AlPS₄ [P4̄2c] was studied in rev-vdW-DF2, where its theoretical density equals 1.97 g cm⁻³ and its E_hull (compound itself excluded from the hull) equals 41 meV atom⁻¹.
Cs2ZnGeS4 [C2] was studied in r2SCAN+rVV10, where its theoretical density equals 3.68 g cm⁻³, its E_hull (compound itself excluded from the hull) equals 7 meV atom⁻¹ and its cohesive energy (E_coh) equals 3.56 eV atom⁻¹.
Sc₂ZrN [P6₃/mmc] was studied in DFT-r2SCAN, where its theoretical density equals 4.55 g cm⁻³, its cohesive energy (E_coh) equals 5.66 eV atom⁻¹ and its total density of states (TDOS) at EF equals 0.665 per eV per atom.
Ti₃₆Al₂₀N₂₁ [P3m1] was studied in DFT-r2SCAN, where its theoretical density equals 4.29 g cm⁻³, its E_hull (compound itself excluded from the hull) equals 23 meV atom⁻¹, its cohesive energy (E_coh) equals 5.74 eV atom⁻¹ and its total density of states (TDOS) at EF equals 0.42 per eV per atom.
alpha-Ti₂O₃ was studied in r2SCAN+rVV10, where its theoretical density equals 4.66 g cm⁻³, its E_hull (compound itself excluded from the hull) equals 19 meV atom⁻¹, its cohesive energy (E_coh) equals 6.90 eV atom⁻¹ and its total density of states (TDOS) at EF equals 0.22 per eV per atom. When it is measured, the density is 4.6 g/cm³ (hexagonal, theoretical density) and the cohesive energy is 6.7 eV per atom (heat of atomization of crystalline solid).
Mg₂Ru₂Ge [P4/mbm] was studied in DFT-PBEsol, where its theoretical density equals 6.53 g cm⁻³ and its total density of states (TDOS) at EF equals 0.90 per eV per atom.
ThMg₂Ge₂ [P3̄m1] was studied in r2SCAN+rVV10, where its theoretical density equals 5.92 g cm⁻³, its E_hull (compound itself excluded from the hull) equals -20 meV atom⁻¹ and its cohesive energy (E_coh) equals 4.21 eV atom⁻¹.
Within DFT-r2SCAN, Li₂PdAs₂ [I4₁/amd] is found to have a theoretical density of 5.58 g cm⁻³, an E_hull (compound itself excluded from the hull) of 63 meV atom⁻¹, a cohesive energy (E_coh) of 3.17 eV atom⁻¹ and a total density of states (TDOS) at EF of 0.20 per eV per atom.
Within DFT-r2SCAN, LiLaSb2 [P21/m] is found to have a theoretical density of 5.99 g cm⁻³ and a total density of states (TDOS) at EF of 0.123 per eV per atom.
Within DFT-r2SCAN, ScRhH₂ [P4/mmm] is found to have a theoretical density of 6.34 g cm⁻³, an E_hull (compound itself excluded from the hull) of 72 meV atom⁻¹, a cohesive energy (E_coh) of 4.17 eV atom⁻¹ and a total density of states (TDOS) at EF of 0.39 per eV per atom.
Within DFT-r2SCAN, Nb₅Si₃C [P6₃/mcm] is found to have a theoretical density of 7.04 g cm⁻³, an E_hull (compound itself excluded from the hull) of 0 meV atom⁻¹, a cohesive energy (E_coh) of 6.70 eV atom⁻¹ and a total density of states (TDOS) at EF of 0.48 per eV per atom.
KCu₂BeS₃ [Pmm2] was studied in DFT-r2SCAN, where its theoretical density equals 3.60 g cm⁻³, its E_hull (compound itself excluded from the hull) equals 133 meV atom⁻¹, its cohesive energy (E_coh) equals 3.76 eV atom⁻¹ and its total density of states (TDOS) at EF equals 0.44 per eV per atom.
YB2C2 [P4/mbm] was studied in DFT-r2SCAN, where its theoretical density equals 4.39 g cm⁻³, its E_hull (compound itself excluded from the hull) equals -48 meV atom⁻¹, its cohesive energy (E_coh) equals 6.88 eV atom⁻¹ and its total density of states (TDOS) at EF equals 0.18 per eV per atom.
La₂NiIrSi₆ [P4mm] was studied in r2SCAN+rVV10, where its theoretical density equals 6.65 g cm⁻³, its E_hull (compound itself excluded from the hull) equals 3 meV atom⁻¹, its cohesive energy (E_coh) equals 5.78 eV atom⁻¹ and its total density of states (TDOS) at EF equals 0.30 per eV per atom.
Within DFT-PBE, K3I2 [P-3m1] is found to have a theoretical density of 2.28 g cm⁻³, an E_hull (compound itself excluded from the hull) of 43 meV atom⁻¹, a cohesive energy (E_coh) of 2.21 eV atom⁻¹ and a total density of states (TDOS) at EF of 0.21 per eV per atom.
NiSiP₂ [P4̄m2] was studied in DFT-r2SCAN, where its theoretical density equals 3.70 g cm⁻³, its cohesive energy (E_coh) equals 4.34 eV atom⁻¹ and its total density of states (TDOS) at EF equals 0.396 per eV per atom.